DFT results

gaseous CrF5, name: chromium pentafluoride | ωB97M-V//ωB97X-D3(BJ) | Cr 3d share of the orbital emptied by vertical ionization 57 % | F 2p share of the orbital emptied by vertical ionization 36 % | share of the orbital emptied by vertical ionization that lies outside the free atoms' occupied shells 7 % | root-mean-square radius of the orbital emptied by vertical ionization 1.1 Å
gaseous CrCp, name: (cyclopentadienyl)chromium | ωB97M-V//ωB97X-D3(BJ) | Cr 3d share of the orbital emptied by vertical ionization 55 % | C 2p share of the orbital emptied by vertical ionization 42 % | root-mean-square radius of the orbital emptied by vertical ionization 1.7 Å